DFT results

Compound, Symmetry, Theory, Remark, Electron band mass [m_0]
CdGe2I6, C2/m, r²SCAN+rVV10, doubtful, 0.41
Cd2Sn2S3Se, Cm, N12, -, 0.52
CdZn3SnO6, R3m, DFT-r2SCAN, -, 0.12
RbAcSeTe, R3m, r²SCAN+D3(BJ), -, 0.54
KAg2YCl6, R-3, DFT-PBEsol, -, 0.48
AuAlS2, R-3m, HSE06+D3(BJ), -, 0.31
Sc4GaN5, Immm, OFR2, -, 0.30
K2Na2SSe, P4mm, MS2, -, 0.30